First-principles data

Compound  Space group  System  Functional  Remark  Result
W0.872Hf0.128S2  R3m  random alloy  r2SCAN+rVV10  The semilocal gap was 0.10 eV narrower at other k-points than at the end members' valleys, so the gap is too wide by about that  ΔE_mix 36.8 meV per atom; regular-solution interaction parameter 0.988 eV per shared site; density ρ 7.43 g/cm3; volume in excess of the Vegard's law prediction -1.0 %
BaMnSb2  I4/mmm  (105) surface, ending in Sb over Mn and, on the other side, ending in Mn over BaSb  r2SCAN+rVV10  -  mean specific surface energy 0.66 J/m2; mean surface stress (fxx + fyy)/2 (tension positive) 0.4 N/m
γ-Cu9Ga4  -  -  r2SCAN  -  V/N 12 A^3/atom
Hf3O3N2  Cm  N vacancy, 2a site at (0.16, 0, 0.51)  r2SCAN with HSE06 band edges  further charges may be stable  ε(2+/3+) − Ev 1.59 eV; Ec − ε(2+/3+) 2.83 eV; ε(+/2+) − Ev 2.12 eV; Ec − ε(+/2+) 2.31 eV; ε(0/+) − Ev 3.85 eV; Ec − ε(0/+) 0.57 eV